Computed values

formula & method & remark & nearest-neighbor Co distance at the saddle point of the minimum-barrier hop [Å] & adatom height at the transition state of the easiest hop, relative to the clean surface's outermost atom [Å] & net Bader charge at the saddle point of the lowest-energy hopping path [e] & absolute value of the Hirshfeld-projected spin moment on the adatom, easiest-hop TS [μB] \\
\hline
single Mo atom adsorbed on the Co(0001) surface at 1/4 ML I coverage & RPBE & it has partly or wholly broken a bond of the surface; functionals disagree on its spin; the added element's arrangement is assumed & 2.22 & -0.59 & 0.70 & 1.11 \\